Simulation summary

At the Meep, on r2SCAN+U with the gap of HSE06 level, calcite-type VBO3 shows a WGP extinction ratio at 193 nm of 12.6 dB and a wire-grid transmission for the passed polarisation at 193 nm of 49 %.
According to Meep, on r2SCAN+rVV10 with the gap of HSE06, orthorhombic Ge1 Pb3 S4 [Pmn2_1, orthorhombic] has a WGP extinction ratio at 193 nm of 13.4 dB and a wire-grid transmission for the passed polarisation at 193 nm of 27 %.
At the Meep, on r2SCAN level, rhombohedral O12 Ru1 Tm6 [R-3, rhombohedral] shows a WGP extinction ratio at 193 nm of 14.0 dB and a wire-grid transmission for the passed polarisation at 193 nm of 46 %.
According to Meep, on r2SCAN+U+rVV10 with the gap of G0W0 from r2SCAN, cubic BAs [F-43m] (gap: G0W0, wavelength: 193, period: 100, width: 30, height: 150) has a WGP extinction ratio at 193 nm of 31.0 dB and a wire-grid transmission for the passed polarisation at 193 nm of 33 %.
According to Meep, on r2SCAN, GaTiTaO6 [P42nm] (gap: own, wavelength: 193, period: 100, width: 30, height: 150) has a WGP extinction ratio at 193 nm of 31.0 dB and a wire-grid transmission for the passed polarisation at 193 nm of 30 %.
At the Meep, on r2SCAN+rVV10 level, tetragonal Ca2 Cu1 N2 [I4/mmm, tetragonal] shows a WGP extinction ratio at 193 nm of 26.6 dB and a wire-grid transmission for the passed polarisation at 193 nm of 31 %.
At the Meep, on r2SCAN level, monoclinic Cr1 Te4 V2 [Cm, monoclinic] shows a WGP extinction ratio at 193 nm of 22.3 dB and a wire-grid transmission for the passed polarisation at 193 nm of 27 %.
At the an index that was given by hand level, triclinic O18 V13 Zn1 [P1, triclinic] (gap: HSE06, wavelength: 193, period: 100, width: 30, height: 150) (remark: with an index that was given by hand) shows a WGP extinction ratio at 193 nm of 17.7 dB, a wire-grid transmission for the passed polarisation at 193 nm of 40 %, a thin-film refractive index (n) at λ = 193 nm of 2.22 and an extinction coefficient k of the film at 193 nm of 0.59.